DFT results

1. NaCl-type LaP, at 8 GPa: PET-OMAD-S (machine-learned potential) bulk modulus 93 GPa; vs experiment: LaP (Fm-3m) at ambient pressure: bulk modulus 67 GPa
2. Al₆WNb (No. 65): DFT (PBEsol) bulk modulus 144 GPa
3. Rb4IBr3 (Pm-3m): DFT (PBEsol) bulk modulus 13 GPa
4. AlNb (No. 141): DFT (PBEsol) bulk modulus 153 GPa